Calculated properties

PtSe6SnTi (space group Cm), nanosheet, 1 layer; PBE+D3(BJ); E_vac − E_VBM: 5.3 eV
TiSnSe4 (space group C2/m), sheet, 1 layer; PBE+D3(BJ); cleavage energy E_cl: 0.4 J/m^2